| Formula | Space group | Case | Functional | Remark | Work function [eV] |
|---|---|---|---|---|---|
| cubic Fe1 Mn1 Sn1 Ta1 | F$\bar{4}$3m | (110) surface, 12.9 Å film | MS1 | - | 4.44 |
| NiSnSb2 | P3m1 | (11-20) surface, 4.1 Å film | r²SCAN | - | 4.66 |
| cubic B1 Rh6 Ti2 | Fm$\bar{3}$m | (111) surface, 9.0 Å film | PBEsol | - | 5.27 |
| Pt2Ag3 | - | (110) film, about 9 Å thick ({210} on the underlying cubic axes), with Cu for the outermost Ag | r²SCAN | - | 4.90 |
| V4AgS8 | I-4m2 | (001) surface, 14.4 Å film | HSE06 | - | 5.89 |
| hexagonal Co1 Ru3 | P6$_{3}$/mmc | (0001) surface, 4.2 Å film | PBEsol | - | 5.17 |
| tetragonal Al3 Co1 Ru2 | P4/nmm | (100) surface, 10.4 Å film | HSE06 | - | 4.77 |
| Bi2 Pd1 Sn3 Sr3 | - | (10$\bar{1}$0) thin film, about 14 Å thick (on the ordered crystal's own axes), with Ba for the outermost Sr | r²SCAN | doubtful | 2.46 |
| hexagonal Cu6 Ta1 Ti2 | P6/mmm | (10$\bar{1}$0) surface, 12.6 Å film | PBEsol | - | 4.74 |
| Mg2La3In4 | C2/m | (010) surface, 5.0 Å film | r²SCAN+D3(BJ) | - | 3.49 |
| tetragonal Ga2 Ni5 Sb1 | I4/mmm | (100) surface, 7.5 Å film | HSE06 | - | 4.55 |
| zirconium disulphide | - | (001) thin film, about 13 Å thick, with Te for the outermost S | PBEsol | - | 5.20 |
| Nb3Rh7 | C2/m | (100) surface, 6.9 Å film | HSE06 | - | 3.91 |
| cubic P1 Sr2 | Fd$\bar{3}$m | (001) surface, 12.5 Å film | r²SCAN | - | 2.68 |
| tetragonal Fe3 Ru1 Ti4 | P4/mmm | (110) surface, 10.4 Å film | PBEsol | - | 4.56 |
| orthorhombic Cu5 Pt1 Sc6 | Cmmm | (010) surface, 20.5 Å film | rMS-RPBEl | - | 3.37 |